First-principles data

compound & functional & remark & thermochemical threshold energy at 0 K [eV] \\
\hline
electron-induced heterolytic cleavage RuO$_{2}$ → RuO⁺ + O⁻ in the gas phase & B2GP-PLYP-D3(BJ)//ωB97X-D3(BJ) & not checked against measurements; a ground state's spin is unsure & 12.64 \\